Computed values

When ZnPtS₂ [R3̄] is calculated with r²SCAN+rVV10, the V/N is 18.0 Å^3/atom.

We ran r²SCAN+U+rVV10 on LaFeSnO₅ [Pbam] and found that its formation energy is -2.49 eV/atom.

We ran DFT (r2SCAN) on tellurium trioxide(311) [Fd3̄m] (remark: may be polar) and found that its surface energy γ is 1.07 J m-2.

When KBe₅Al₄B₁₁O₂₈ [P2] is calculated with G0W0@r²SCAN, before the exciton, the calculated QP gap E_g (G₀W₀, no e–h interaction) is 10.25 eV.